Computed values

PBEsol run on rutile CrO2 [P4_2/mnm], (100) face, 8.8 Å film finished: E_vac − EF = 5.99 eV